Simulation summary

Task: estimate the r2SCAN result for CdSb2O6 (P-31m, #162).
Answer: bulk modulus 128 GPa

Task: estimate the r2SCAN result for Hf2ZrN4 (Pnma, #62).
Answer: shear modulus 121 GPa and Young's modulus 302 GPa

Q: What does r²SCAN+rVV10 give for Ba2CaSb2 (P21/c)?
A: The bulk modulus is 29 GPa.

Q: What does r²SCAN+U give for CrTi2O6 (C2/m)?
A: The shear modulus is 109 GPa and the Young's modulus is 281 GPa.

Task: estimate the r2SCAN result for a neutral Zr vacancy defect (VZr) in Zr3Ge (P42/n, #86).
Answer: change of the net moment by a vacancy 0.20 μB

Q: What does r²SCAN+rVV10 give for orthorhombic SiP2 (Pbam, #55)?
A: The formation energy is -0.1 eV per atom.

Q: What does HSE06 give for α-K2ZnBr4?
A: The theoretical band gap is 5.0 eV.

Task: estimate the r²SCAN+rVV10 result for BaAuGa (P213).
Answer: bulk modulus 55 GPa

Q: What does r2SCAN give for Fe2Co (Cmcm, #63)?
A: The formation energy is -0.2 eV per atom.

Q: What does r2SCAN give for SrIn3 (P63/mmc, #194)?
A: The magnetic moment is 0.0 μB per atom.

Task: estimate the r²SCAN+rVV10 result for Ba3AgSn3 (C2/m, #12).
Answer: density 5.85 g/cm³, energy above competing phases 26 meV/atom, cohesive energy 3.62 eV/atom and states at Fermi level 0.37 per eV per atom

Task: estimate the the study of a defect in HSE06 (in r²SCAN's lattice) result for substitutional Nb on the Ti site (NbTi) in Ca3Ti2O7 (Cmc21, #36).
Answer: defect's donor level by HSE06, below the conduction-band bottom 0.07 eV and defect's deepest level by HSE06, from the nearer band edge 0.07 eV

Task: estimate the HSE06 with spin-orbit coupling result for Ba2Bi2O5 (P21/c, #14).
Answer: excess of the least direct gap over the band gap by HSE06 with spin-orbit coupling 0.13 eV and narrowing of HSE06's band gap by spin-orbit coupling 0.11 eV

Q: What does r2SCAN give for NbMo2O6 (P42/mnm, #136)?
A: The shear modulus is 91 GPa and the Young's modulus is 240 GPa.

Q: What does r²SCAN+rVV10 give for RbInTe2 (I4/mcm, #140)?
A: The bulk modulus is 21 GPa.

Q: What does r2SCAN give for VWO4 (Pbcn)?
A: The formation energy is -2.4 eV per atom.